BaLa3As3S (P2/m) | r²SCAN | total magnetic moment per atom: 0.0 μ_B/atom
InGeO (C2/c) | r²SCAN | total magnetic moment per atom: 0.0 μ_B/atom
ScPO4 (I41/a) | r²SCAN | total magnetic moment per atom: 0.0 μ_B/atom
NaLa2Nb6W3Te3O36 (P-3m1) | GGA-PBEsol | total magnetic moment per atom: 0.0 μ_B/atom
TiIrBe2 (Fm-3m) | r²SCAN | total magnetic moment per atom: 0.0 μ_B/atom
YTiN2 (C2/m) | r²SCAN | total magnetic moment per atom: 0.0 μ_B/atom
Zn2Ge5(NH2)4S10 (I-4) | HSE | total magnetic moment per atom: 0.0 μ_B/atom
MnSnVO6 (P312) | r²SCAN+U+rVV10 | total magnetic moment per atom: 0.4 μ_B/atom
TlPr2MnTe5 (P-1) | r²SCAN (remark: 4f moments left out) | total magnetic moment per atom: 0.0 μ_B/atom
Nb12Mn3Sn (Fm-3) | r²SCAN | total magnetic moment per atom: 0.3 μ_B/atom
Fe2SiO3Se (P-1) | r²SCAN+rVV10 | total magnetic moment per atom: 0.0 μ_B/atom
Y4B3 (Pmm2) | r²SCAN (remark: the magnetic order is undecided) | total magnetic moment per atom: 0.2 μ_B/atom
MgCoCuSn (F-43m) | r²SCAN | total magnetic moment per atom: 0.0 μ_B/atom
TaAs (I4_1md) | r²SCAN | total magnetic moment per atom: 0.0 μ_B/atom
Zn2HfO4 (Pmn21) | r²SCAN | total magnetic moment per atom: 0.0 μ_B/atom
SrMnO2(SO4) (Pnma) | r²SCAN+U | total magnetic moment per atom: 0.0 μ_B/atom
W3RhP2 (I-4m2) | r²SCAN+rVV10 | total magnetic moment per atom: 0.0 μ_B/atom
BaGe2As2 (P42mc) | r²SCAN | total magnetic moment per atom: 0.0 μ_B/atom
Ba5Sb4 (Cmce) | r²SCAN+rVV10 | total magnetic moment per atom: 0.0 μ_B/atom
BiRuO4 (C2/c) | HSEsol | total magnetic moment per atom: 0.0 μ_B/atom
MgAl2Te4 (I-4) | r²SCAN+rVV10 | total magnetic moment per atom: 0.0 μ_B/atom
Ca5LaCo6N6 (C222) | r²SCAN | total magnetic moment per atom: 0.0 μ_B/atom
Ca3SnO4 (Pmc21) | r²SCAN | total magnetic moment per atom: 0.0 μ_B/atom
SrCa3Mg2Ir2O12 (Pn-3) | r²SCAN (remark: the magnetic order is undecided) | total magnetic moment per atom: 0.0 μ_B/atom